Computed values

* BaCoO₄Si in P6₃: r2SCAN+U+rVV10 bulk modulus 78 GPa
* CGa₃N₃Si in Pm: r2SCAN meta-GGA bulk modulus 205 GPa
* HgO₆PdTe in P3̄1c: r2SCAN+rVV10 bulk modulus 132 GPa
* CoY₄ in Fdd2: r2SCAN meta-GGA bulk modulus 42 GPa